Computed values

compound	symmetry	case	lab value	functional	remark	result
InBP2	P-4m2, No. 115	-	-	DFT (PBE)	-	density 4.309 g/cc; mean nearest-neighbour distance 2.188 Å; lattice constant a 3.593 Å; length of lattice vector c 5.599 Å; average B-site bond length (4 nearest neighbors) 2.083 Å
K2BiSbS4	C2/m	-	-	DFT (PBEsol)	-	density 4.288 g/cc; mean nearest-neighbour distance 2.873 Å; lattice constant a 14.86 Å; b 4.047 Å; length of lattice vector c 7.007 Å; interaxial angle β in the conventional cell 99.03 degrees
BaSn3 intermetallic	Pm-3m, No. 221	-	-	DFT (PBEsol)	-	density 7.033 g/cc; mean nearest-neighbour distance 3.454 Å; lattice constant a 4.884 Å; average Ba-site bond length (12 nearest neighbors) 3.454 Å
zinc silicon diphosphide	P3m1, No. 156	-	ZnSiP2 (I-42d): density = 3.39 g/cm³ (X-ray)	DFT (PBE)	-	density 3.298 g/cc; mean nearest-neighbour distance 2.267 Å; lattice constant a 3.791 Å; length of lattice vector c 6.288 Å; average Zn-site bond length (4 nearest neighbors) 2.337 Å
CoCuAl2 intermetallic	Fm-3m, No. 225	-	-	DFT (PBE)	-	density 5.892 g/cc; mean nearest-neighbour distance 2.528 Å; lattice constant a 5.837 Å; average Cu-site bond length (8 nearest neighbors) 2.528 Å
InBiS2	P3m1	-	-	DFT (PBEsol)	-	density 4.505 g/cc; mean nearest-neighbour distance 2.665 Å; lattice constant a 4.594 Å; length of lattice vector c 7.823 Å; average In-site bond length (3 nearest neighbors) 2.890 Å
rock-salt cadmium(II) selenide	-	-	CdSe (P63mc): density = 5.66 g/cm³	DFT (PBE)	-	density 6.764 g/cc; mean nearest-neighbour distance 2.864 Å; lattice constant a 5.728 Å; average Cd-site bond length (6 nearest neighbors) 2.864 Å
HgPbSe2 (mercury lead selenide)	P3m1, No. 156	-	-	DFT (PBEsol)	-	density 7.036 g/cc; mean nearest-neighbour distance 2.723 Å; lattice constant a 4.348 Å; length of lattice vector c 8.154 Å; average Pb-site bond length (4 nearest neighbors) 2.953 Å
NbReS2Te2	Pm, No. 6	-	-	PBE+D3(BJ)	-	density 7.873 g/cc; mean nearest-neighbour distance 2.524 Å; lattice constant a 5.964 Å; b 3.211 Å; length of lattice vector c 13.23 Å; interaxial angle β in the conventional cell 94.76 degrees
Hf2NbN3	P-3m1	-	-	DFT (PBEsol)	-	density 12.32 g/cc; mean nearest-neighbour distance 2.213 Å; lattice constant a 3.154 Å; length of lattice vector c 7.691 Å; average Hf-site bond length (6 nearest neighbors) 2.226 Å
IrNi2Si6 (iridium nickel silicide)	P-3m1, No. 164	-	-	DFT (PBEsol)	-	density 6.390 g/cc; mean nearest-neighbour distance 2.345 Å; lattice constant a 3.886 Å; length of lattice vector c 9.501 Å; average Ir-site bond length (8 nearest neighbors) 2.425 Å
zinc gallium sulfide	Ama2, No. 40	-	ZnGa2S4 (defect chalcopyrite (uncertain)): density = 3.8 g/cm³	DFT (PBE)	-	density 3.614 g/cc; mean nearest-neighbour distance 2.309 Å; lattice constant a 7.600 Å; b 7.602 Å; length of lattice vector c 10.60 Å
YbGeP2	P3m1	at 4 GPa	-	DFT (PBEsol)	-	density 6.639 g/cc; mean nearest-neighbour distance 2.509 Å; shortest P–X distance (X in the first shell) 2.384 Å; maximum distance from P to its first-shell neighbors 2.625 Å; relative change in volume ΔV/V_0 -18.77 %
PdCo4 intermetallic	I4/mmm, No. 139	-	-	DFT (PBEsol)	-	density 10.05 g/cc; mean nearest-neighbour distance 2.436 Å; lattice constant a 2.559 Å; average Pd-site bond length (12 nearest neighbors) 2.604 Å
In2BP3	P3m1, No. 156	-	-	r2SCAN meta-GGA	-	density 4.400 g/cc; mean nearest-neighbour distance 2.268 Å; lattice constant a 3.871 Å; length of lattice vector c 9.695 Å; average In-site bond length (4 nearest neighbors) 2.484 Å
SrZnH4 (strontium zinc hydride)	P4/mmm, No. 123	-	-	DFT (PBE)	-	density 3.718 g/cc; mean nearest-neighbour distance 2.175 Å; lattice constant a 3.652 Å; length of lattice vector c 5.259 Å; average Zn-site bond length (8 nearest neighbors) 2.134 Å
Cs2AuInCl6 (cesium gold indium chloride)	Pmn2_1, No. 31	under an applied pressure of 8 GPa	-	DFT (PBE)	-	density 5.332 g/cc; mean nearest-neighbour distance 2.602 Å; maximum distance from Cl to its first-shell neighbors 2.630 Å; relative change in volume ΔV/V_0 -26.59 %
B8 iron monoxide	-	-	FeO (wüstite, Fm-3m): density = 5.7 g/cm³	DFT (PBE)	not the ground state	density 6.005 g/cc; mean nearest-neighbour distance 2.159 Å; lattice constant a 2.903 Å; length of lattice vector c 5.444 Å; average O-site bond length (6 nearest neighbors) 2.159 Å
ScGa2AlSe6 (scandium gallium aluminum selenide)	R3, No. 146	-	-	DFT (PBEsol)	-	density 5.241 g/cc; mean nearest-neighbour distance 2.535 Å; lattice constant a 6.539 Å; length of lattice vector c 17.59 Å; average Se-site bond length (4 nearest neighbors) 2.613 Å
NbTa2Ge2Si4	C2	-	-	DFT (PBE)	-	density 8.608 g/cc; mean nearest-neighbour distance 2.603 Å; lattice constant a 4.876 Å; b 8.446 Å; length of lattice vector c 6.674 Å; interaxial angle β in the conventional cell 90.06 degrees
Cd2InAlO5 (cadmium indium aluminum oxide)	P6_3/mmc, No. 194	-	-	r2SCAN meta-GGA	-	density 6.295 g/cc; mean nearest-neighbour distance 2.042 Å; lattice constant a 3.368 Å; length of lattice vector c 23.98 Å; average Cd-site bond length (4 nearest neighbors) 2.155 Å
ScIn2GaO6 (scandium indium gallium oxide)	R-3, No. 148	ordered R-3 structure with 0% unlike-atom pairs	-	DFT (PBE)	-	density 6.028 g/cc; mean nearest-neighbour distance 2.054 Å; lattice constant a 5.392 Å; length of lattice vector c 28.90 Å
hexagonal manganese monoarsenide	-	-	density = 6.2 g/cm³ (hexagonal, X-ray diffraction), a = 3.722, c = 5.702 Å (NiAs type, 298 K)	r2SCAN meta-GGA	-	density 6.215 g/cc; mean nearest-neighbour distance 2.591 Å; lattice constant a 3.746 Å; length of lattice vector c 5.711 Å; average As-site bond length (6 nearest neighbors) 2.591 Å
CoAgNi2Ge4 (cobalt silver nickel germanide)	Pm, No. 6	-	-	DFT (PBEsol)	-	density 8.444 g/cc; mean nearest-neighbour distance 2.360 Å; lattice constant a 5.475 Å; b 3.491 Å; length of lattice vector c 5.914 Å; interaxial angle β in the conventional cell 90.62 degrees
AlBAs2	P-6m2, No. 187	-	-	PBE+D3(BJ)	-	density 3.655 g/cc; mean nearest-neighbour distance 2.193 Å; lattice constant a 3.799 Å; average As-site bond length (3 nearest neighbors) 2.193 Å
Cd2SeSO6	Pm, No. 6	-	-	DFT (PBEsol)	-	density 5.476 g/cc; mean nearest-neighbour distance 1.760 Å; lattice constant a 4.174 Å; b 5.349 Å; length of lattice vector c 6.116 Å; interaxial angle β in the conventional cell 106.4 degrees
Ag5FI4	I4/mmm	-	-	DFT (PBEsol)	-	density 6.791 g/cc; mean nearest-neighbour distance 2.652 Å; lattice constant a 9.590 Å; length of lattice vector c 5.668 Å; average I-site bond length (5 nearest neighbors) 2.923 Å
SnSi3O8	R3m, No. 160	-	-	DFT (PBEsol)	-	density 2.322 g/cc; mean nearest-neighbour distance 1.641 Å; lattice constant a 5.459 Å; length of lattice vector c 27.51 Å; average Sn-site bond length (4 nearest neighbors) 1.878 Å
GePbC2	R3m, No. 160	-	-	DFT (PBE)	-	density 6.932 g/cc; mean nearest-neighbour distance 1.858 Å; lattice constant a 3.350 Å; length of lattice vector c 22.46 Å; average Pb-site bond length (3 nearest neighbors) 2.608 Å
InZnH3	Pm-3m	-	-	DFT (PBE)	-	density 5.264 g/cc; mean nearest-neighbour distance 2.093 Å; lattice constant a 3.866 Å; average In-site bond length (12 nearest neighbors) 2.734 Å
YScFe4	F-43m	-0.5% biaxial strain in the (001) plane	-	DFT (PBEsol)	-	density 6.989 g/cc; mean nearest-neighbour distance 2.593 Å; shortest Fe–X distance (X in the first shell) 2.447 Å; maximum distance from Fe to its first-shell neighbors 2.479 Å; lattice strain Δd/d_0 of the (001) planes 0.523 %
Sn3S2Se	I4/mmm, No. 139	-	-	DFT (PBEsol)	-	density 5.641 g/cc; mean nearest-neighbour distance 2.860 Å; lattice constant a 4.108 Å; length of lattice vector c 17.41 Å; average Sn-site bond length (6 nearest neighbors) 2.904 Å